Computed values

r2SCAN meta-GGA run on tetragonal Ni₃Ag₃Sn₂ in P4mm, -3.6% (001) biaxial strain, out-of-plane dimension fixed (remark: doubtful) finished: energy relative to the unstrained cell = 36.07 meV/atom
CHGNet 0.3.0 (machine-learned potential) run on Ba2YFe3O8 in P4/mmm, -1.5% biaxial strain in the (100) plane finished: energy relative to the unstrained cell = 2.562 meV/atom, mean in-plane stress, positive in tension = -2.008 GPa
PET-MAD-S 1.6 (machine-learned potential) run on δ′-Ti₂N in I4₁/amd, under uniaxial strain of +2.4% in the [001] direction, other dimensions fixed finished: energy relative to the unstrained cell = 6.455 meV/atom, uniaxial stress, positive in tension = 6.853 GPa
MACE-MPA-0 (machine-learned potential) run on tetragonal LaCuGa₃ in I4mm, uniaxially strained by -1% along [110] finished: energy relative to the unstrained cell = 0.539 meV/atom, uniaxial stress, positive in tension = -0.886 GPa
PET-OMat-S (machine-learned potential) run on Ti3Nb2C4 in C2/m, -3.6% biaxial strain in the (010) plane, other dimensions held finished: energy relative to the unstrained cell = 56.31 meV/atom, mean in-plane stress, positive in tension = -23.44 GPa
PET-OMAD-S (machine-learned potential) run on tetragonal Sn₃CGe₂ in P4̄m2, uniaxially strained by -0.75% along [001] finished: energy relative to the unstrained cell = 0.304 meV/atom, uniaxial stress, positive in tension = -0.515 GPa
MACE-MPA-0 (machine-learned potential) run on CdO in Fm-3m, -4.5% uniaxial strain along [001] finished: energy relative to the unstrained cell = 11.77 meV/atom, uniaxial stress, positive in tension = -6.463 GPa
r2SCAN meta-GGA run on orthorhombic TaTi₃C₂Ge₂ in Pmm2, under uniaxial strain of +1.6% in the [001] direction, other dimensions fixed finished: energy relative to the unstrained cell = 3.017 meV/atom, uniaxial stress, positive in tension = 4.381 GPa
MACE-MPA-0 (machine-learned potential) run on 4H-SiC, +1.2% [11̄00]/[0001] shear strain finished: energy relative to the unstrained cell = 0.642 meV/atom, shear stress = 1.620 GPa
r²SCAN+D3(BJ) run on laitakarite (Bi4Se3) in R-3m, -2.4% uniaxial strain along [0001] finished: energy relative to the unstrained cell = 1.487 meV/atom, uniaxial stress, positive in tension = -0.657 GPa
PET-OMat-S (machine-learned potential) run on trigonal Al₃B₃N₃SbP₂ in P31m, under biaxial strain of +1.5% in the (0001) plane finished: energy relative to the unstrained cell = 5.927 meV/atom, mean in-plane stress, positive in tension = 4.992 GPa
MACE-MPA-0 (machine-learned potential) run on tetragonal Mo₂N in I4₁/amd, uniaxially strained by +0.8% along [110] finished: energy relative to the unstrained cell = 0.531 meV/atom, uniaxial stress, positive in tension = 1.734 GPa